With r2SCAN+rVV10, we obtain for Bi1 La2 S1 [R-3m] an average imaginary part of the interband relative permittivity (800–2500 nm) of 9.7.